Simulation summary

According to r2SCAN0, Na7Co2O6 [C2/c, monoclinic] has a calculated least direct gap of 3.64 eV.